First-principles data

RPBE run on orthorhombic FeCo2B in Pnma, (101) surface, slab: large finished: adsorption energy of S by RPBE = -2.27 eV
r²SCAN run on Mg2C in Fm-3m, (111) surface finished: ionization energy = 3.01 eV
r²SCAN run on tetragonal BiSc2O2 in I4/mmm finished: surface energy of the lowest termination of the easiest face = 0.54 J/m², work function of the lowest termination of the easiest face = 4.81 eV
G0W0 from r2SCAN run on AlSiTe in R-3m, start: r²SCAN finished: least direct gap by G0W0 from r2SCAN = 2.53 eV, excess of the least direct gap over the band gap by G0W0 from r2SCAN = 0.31 eV
r²SCAN run on orthorhombic YNiGe3 in Cmmm finished: volume = 17.9 Å³/atom
HSE06 run on Bi2GeTe4 in R-3m finished: calculated band gap = 0.83 eV; vs experimental value: band gap 0.18 eV
HSE06+D3 run on Tl3TaSe2S2 in Fmm2 finished: energy of formation = -0.65 eV/atom
r2SCAN+rVV10 run on monoclinic ZnBe2Se3 in Cc, (010) surface finished: surface energy = 0.64 J/m2